First-principles data

Sc2CuPdAl2 (space group C2/m) was studied in SevenNet-0 (machine-learned potential), where its cell volume per atom equals 16.9 Å^3/atom.
Within LDA, the V-Pd-Cu compound V3PdCu (space group #107) is found to have a D(E) averaged from about 0.2 eV below to about 0.2 eV above EF of 0.888 states/eV per atom.
Within r2SCAN, As2 Ga6 In1 N5 (space group #160) is found to have a D(E) averaged from about 0.4 eV below to about 0.4 eV above EF of 0.103 states/eV per atom.
Within LAK, LaHfNi2Ge2 (lanthanum hafnium nickel germanide) (space group #164) is found to have an E_f of -0.73 eV/atom.
CuSc2ZrO (space group P4/mmm) was studied in mBEEF, where its E_f equals -1.28 eV/atom.
Within r2SCAN+D3(BJ), F4 O4 P3 Sb1 (space group #1) is found to have a crystallographic density Dx of 3.145 g/cc, an average nearest-neighbor distance ⟨dNN⟩ of 1.650 Å, a unit cell dimension a of 5.261 Å, a b lattice parameter of 6.054 Å, a length of lattice vector c of 6.981 Å and an average distance from the Sb site to its 3 nearest neighbors of 2.012 Å.
Within r2SCAN, zinc-blende ZnO (shear strain of +3.38% between the [001] and [110] directions) is found to have an average nearest-neighbor distance ⟨dNN⟩ of 1.976 Å, a smallest first-neighbour distance of zinc of 1.976 Å and a longest Zn–X distance (X = first-shell neighbor) of 1.978 Å.
In2PbGeTe2 (space group Cm) (+3% biaxial strain in the (001) plane) was studied in vdW-DF3-opt2, where its cell volume per atom equals 36.2 Å^3/atom.
Mg4CdZnO6 (magnesium cadmium zinc oxide) (space group #164) (-2.4% [0001] uniaxial strain, lateral dimensions fixed) was studied in r2SCAN, where its average nearest-neighbor distance ⟨dNN⟩ equals 2.112 Å, its smallest first-neighbour distance of cadmium equals 2.304 Å and its longest Cd–X distance (X = first-shell neighbor) equals 2.304 Å.
Within MACE-MPA-0 (machine-learned potential), Cl1 O3 Sc1 Sr2 (space group #129) is found to have a cell volume per atom of 17.3 Å^3/atom.
As1 B4 P1 Sb2 (space group #160) (uniaxial strain ∥ [11-20]: -0.5%) was studied in r2SCAN (remark: without LO-TO splitting), where its ω_max(Γ) equals 761 cm⁻¹.
GaAl5As6 (gallium aluminum arsenide) (space group #156) was studied in PET-OMat-S+D3(BJ) (machine-learned potential), where its κl,avg (300 K) equals 41.17 W/m·K, its κph(300 K) perpendicular to the c axis equals 44.71 W/m·K, its κL,c(300 K) equals 34.10 W/m·K and its mean phonon thermal conductivity κph at room temperature, excluding phonon-isotope scattering equals 41.40 W/m·K.